{"formula": "reaction Ru(tmm)(CO)3* → Ru(tmm)(CO)2* + CO* on Ru(10-15) precovered with 8.9 O per nm²", "case": "1.69 nm² cell, tmm: trimethylenemethane", "xc": "r2SCAN+rVV10//rev-vdW-DF2", "remark": "the same calculation in rev-vdW-DF2 missed its lab check on clean surfaces' barriers; the layer has a lower arrangement that the search missed; the barrier may be far too high, as the path may not begin at the reactant's lowest pose; the layer rearranges into a higher form than its reference, and a lower one may exist; the search may have missed a lower arrangement of the layer", "E_TS relative to the gas-phase reactant [eV]": -2.86}
{"formula": "the reaction HCOOH* → HCO* + OH* on Mo(321) precovered with 1.2 PhEt per nm²", "case": "1.67 nm² cell, PhEt: ethylbenzene", "xc": "r2SCAN+rVV10//rev-vdW-DF2", "remark": "the same calculation in rev-vdW-DF2 missed its lab check on clean surfaces' barriers; any barrier to entering the layer is left out", "E_TS relative to the gas-phase reactant [eV]": -1.82}
{"formula": "the reaction IrCl(CO)3* → IrCl(CO)2* + CO* on Ir(111) precovered with 21.3 B per nm²", "case": "1.03 nm² cell", "xc": "rev-vdW-DF2", "remark": "this method missed its lab check on clean surfaces' barriers; the barrier may be too high, as the path starts above the reactants' lowest state; the search may have missed a lower arrangement of the layer", "E_TS relative to the gas-phase reactant [eV]": -1.38, "ΔE_a,app (covered − clean), with gas-phase reference states [eV]": 1.93}
{"formula": "elementary step HI_ad → H_ad + I_ad on the Rh(111) surface in the presence of 3.0 coadsorbed PF₃ per nm²", "case": "1.01 nm² surface supercell", "xc": "optB88-vdW//rev-vdW-DF2", "remark": "the same calculation in rev-vdW-DF2 missed its lab check on clean surfaces' barriers; any barrier to entering the layer is left out; the saddle is mainly another motion than the bond's breaking", "E_TS relative to the gas-phase reactant [eV]": -0.87}